Simulation summary

an O vacancy with added H near the interface of amorphous HfO2 on amorphous In3GaZn2O8, 0.0 Å into the amorphous HfO2 from interface 2 by r2SCAN meta-GGA (remark: one site in one model; includes a wider rearrangement of the stack; a lower structure may be missing; the passivant doesn't stay bonded at the defect; not checked against measurements) → binding energy (positive if bound) relative to interstitial H 5.6 Å into the amorphous HfO2 (Fermi level at the VBM of amorphous In3GaZn2O8) 0.14 eV, binding energy (positive if bound) relative to interstitial H 5.6 Å into the amorphous HfO2 (Fermi level at mid-gap of amorphous In3GaZn2O8) 0.14 eV, binding energy (positive if bound) relative to interstitial H 5.6 Å into the amorphous HfO2 (Fermi level at the CBM of amorphous In3GaZn2O8) 0.14 eV
V_O–H complex near the a-HfO₂/a-InGaZnO₄ interface, within non-crystalline HfO₂, 5.7 Å from interface no. 1 by r2SCAN meta-GGA (remark: one site in one model; a lower structure may be missing; the passivant doesn't stay bonded at the defect; includes a wider rearrangement of the stack; not checked against measurements) → binding energy (positive if bound) relative to interstitial H 5.6 Å into the amorphous HfO2 (Fermi level at the VBM of amorphous InGaZnO4) 0.25 eV, binding energy (positive if bound) relative to interstitial H 5.6 Å into the amorphous HfO2 (Fermi level at the CBM of amorphous InGaZnO4) 0.25 eV